1. TlNa2PO4 (No. 121), sulfur incorporated on the oxygen sublattice (S_O), 1 out of 16: DFT (LDA) (remark: doubtful: it includes the strain energy of another functional's geometry) energy of substitution 3.09 eV
2. chalcopyrite GaCuSe2, sulfur incorporated on the selenium sublattice (S_Se), 1 out of 16: DFT-r2SCAN energy of substitution -0.26 eV
3. D022 Al3Ta, gold incorporated on the aluminum sublattice (Au_Al) (site 1 of 2), 1 out of 27: DFT-PBEsol energy of substitution 0.47 eV
4. InGa2 (Fd-3m), Hg substituting for In, 1 in 8: DFT-HSE06 (remark: doubtful) energy of substitution 0.02 eV
5. BaKSb (No. 194), calcium incorporated on the barium sublattice (Ca_Ba), 1 out of 12: DFT-PBEsol energy of substitution 0.34 eV
6. Cu8YMg3 (No. 8), nickel incorporated on the copper sublattice (Ni_Cu) (site 1 of 4), 1 out of 24: BEEF-vdW (remark: doubtful: it includes the strain energy of another functional's geometry) energy of substitution -0.25 eV
7. A15 Nb3Si (No. 223), tantalum incorporated on the niobium sublattice (Ta_Nb), 1 out of 24: r2SCAN+D3(BJ) energy of substitution 0.15 eV
8. In3AuSr2 (No. 8), cadmium incorporated on the indium sublattice (Cd_In) (site 3 of 3), 1 out of 12: DFT-HSE06 energy of substitution 0.27 eV